We ran PET-OMAD-S (machine-learned potential) on Lu2InGa2N5 (space group I4mm) and found that its lowest optical phonon at the zone centre (negative if imaginary) is -215.5 cm⁻¹.

When Co3PtNi2 (space group I41/amd) is calculated with r²SCAN-L, the density of states within about 0.4 eV of the Fermi level is 1.003 states/eV per atom, the spin polarisation near the Fermi level is -67.97 % and the largest spin moment on one atom is 1.797 μB.

When SnPb7S6Se2 (space group C2/m) is calculated with DFT (PBEsol), the volume is 26.1 Å³/atom.

We ran DFT (PBEsol) on PbAg7 (space group Fm-3m) and found that its density of states within about 0.2 eV of the Fermi level is 0.280 states/eV per atom.

When Zn4SSeTe2 (space group P-4m2) is calculated with SevenNet-l3i5 (machine-learned potential) (remark: without LO-TO splitting), the highest zone-center phonon is 255 cm-1.

We ran rVV10 on C18H12Cl4 (space group P-1) (remark: doubtful: the cell isn't fully relaxed; without LO-TO splitting) and found that its highest zone-center phonon is 3136 cm-1.

We ran PBEsol+DMFT on Co3Ni (space group P63/mmc) (-1.6% uniaxial strain along [1-100]) and found that its largest lasting moment of a d shell in the paramagnet is 0.851 μB, its largest instantaneous moment of a d shell is 1.622 μB and its mass enhancement of the quasiparticles is 2.299.

When Al3Ga4Sb4As3 (space group Imm2) is calculated with DFT (PBEsol), the volume is 26.2 Å³/atom.

We ran DFT (r2SCAN) on AlCo3Ti2 (space group P4/mmm) (-2.25% biaxial strain parallel to (001)) (remark: doubtful) and found that its magnetic moment is 0.35 μB/atom.

When Ga2Mn2Y2C (space group C2/m) is calculated with PBEsol+DMFT (remark: doubtful: the result may owe much to the strain of another method's geometry), the largest lasting moment of a d shell in the paramagnet is 2.318 μB.

We ran AM05 on AuNi2CrN (space group P4/mmm) (remark: not the ground state; doubtful: it includes the strain energy of another functional's geometry) and found that its formation energy is -0.11 eV/atom.

When HfZrW2C4 (space group P2/m) is calculated with RPA@r²SCAN, the formation energy is -0.52 eV/atom.